r2SCAN meta-GGA gives the point defect Mn_{Ta} in TaN (space group P-62m) (most favorable crystallographically distinct site, rich conditions limited only by the pure elements or spontaneous vacancies, no other intermetallics or compounds included) (remark: not checked against measurements; may not be converged with the cell's size) a defect formation energy of dissolved Mn, Ta-rich chemical potentials, bulk Mn reference of 1.57 eV and a defect formation energy of dissolved Mn, N-rich chemical potentials, bulk Mn reference of -1.12 eV.
binary-encounter-Bethe (BEB) theory on G0W0 levels//ωB97X-D3(BJ) gives gaseous ZnH(OSiMe3) (name: hydrido(trimethylsiloxo)zinc) (remark: this method missed its lab check) a maximum total EI cross section of 17.7 Å².